- (2×1) oxygen-covered W(110) surface (½ ML in threefold sites), reaction [C4H9S]* + Hf(NMe2)4 → NMe2* + [C4H9S]Hf(NMe2)3 (Hf(NMe2)4 = tetrakis(dimethylamido)hafnium) at a full inhibitor layer of butanethiol (bound by BuSH → C4H9S* + ½ H2; 5.3 per nm²), 1.70 nm² cell, gas at 10 Pa: transition-state theory on rev-vdW-DF2//r²SCAN+rVV10 (remark: not checked against measurements; an inhibitor lifts off the surface, over an unknown barrier; from a constrained structure, not a true saddle; the final products' energy is unknown; with estimated vibrations) log10 of the net rate per site in s⁻¹ at 150 °C, for this reaction in the absence of competing ones -76.8, log10 of the net rate per site in s⁻¹ at 250 °C, for this reaction in the absence of competing ones -63.5, log10 of the net rate per site in s⁻¹ at 350 °C, for this reaction in the absence of competing ones -54.4
- amorphous HfO$_2$ with 6.7 OH/nm², MoO2Cl2 adsorbed on a full inhibitor layer of bis(dimethylamino)dimethylsilane (bound by SiMe2(NMe2)2 + H* → SiC4H12N* + C2H7N; 1.7 per nm²), 1.19 nm² cell, gas at 10 Pa: transition-state theory on r²SCAN+rVV10 (remark: not checked against measurements; one patch of a glass that a learned potential made; with estimated vibrations) log10(equilibrium coverage) of the molecularly adsorbed species at 400 °C, as a fraction of sites and with reactions neglected -1.6